Simulation summary

| compound | space group | functional | E_form [eV/atom] |
|---|---|---|---|
| Ba2Ce3O8 | C2/m | r2SCAN meta-GGA | -3.41 |
| K6H2Cl3F | C2/m | r²SCAN+rVV10 | -1.72 |
| Ga8FeSc2 | P4/mmm | r2SCAN meta-GGA | -0.41 |
| Al2NbHf3C2 | P3m1 | r2SCAN meta-GGA | -0.72 |
| Y2Cu4AlSi3 | P-4m2 | r2SCAN meta-GGA | -0.60 |
| BaPtAuSb2 | P21/m | r²SCAN+rVV10 | -0.74 |
| Zr7PS12 | R-3 | r2SCAN meta-GGA | -1.70 |
| Pt3Pd3Sc2 | Pmmm | r2SCAN meta-GGA | -1.00 |
| CeNa2RbBr8 | P2/m | r²SCAN+rVV10 | -1.61 |
| Li4PoO4 | Cmcm | r2SCAN meta-GGA | -1.73 |
| Al3Co2Ti3 | P-62m | r2SCAN meta-GGA | -0.45 |
| SnAuAgCa | F-43m | r2SCAN meta-GGA | -0.47 |
| LaRhAg | Pmma | r2SCAN meta-GGA | -0.46 |
| FeSn2V3P6O24 | P1 | r²SCAN+U | -2.35 |
| AlCaSr2 | P4mm | r2SCAN meta-GGA | -0.09 |
| Pt6NiCr2 | Fmmm | r2SCAN meta-GGA | -0.31 |
| VLi2F4 | Imma | r²SCAN+U | -3.08 |
| VPdS2 | Ibam | r²SCAN+rVV10 | -0.78 |
| CoAg2Rb3F9 | C2/m | r²SCAN+U | -2.28 |
| La2PdZnAs2O2 | P-4m2 | r2SCAN meta-GGA | -2.03 |
| CuMg(SeO4)2 | P21/c | r2SCAN meta-GGA | -1.14 |
| ZnCoTi | P4mm | r2SCAN meta-GGA | -0.26 |
| Ga2Fe7Sc3 | R-3m | r2SCAN meta-GGA | -0.22 |
| BaZr2Se4 | Cmcm | r²SCAN+rVV10 | -1.77 |